Simulation summary

Task: estimate the PBEsol at r²SCAN's lattice result for a phosphorus–vacancy defect pair (P(Si)–V(Si)) in alpha-quartz O2Si (charge -3, C1 symmetry, local vibrational mode: the highest of 2 found about its light atoms, mainly a stretch of O-P) (remark: its lab check passed, but had no case like this; further local modes may be missing).
Answer: harmonic wavenumber 1316 cm-1

Task: estimate the LAK on r²SCAN geometries result for a Zn atom (bonded to 5 O at 1.99 to 2.29 Å) in low-density a-InGaZnO4 (ρ = 5.24 g/cm³) (defect-free, melt-quenched sample 5) (remark: such values missed their lab check; a learned potential made the glass).
Answer: quadrupole coupling C_Q of ⁶⁷Zn 18.2 MHz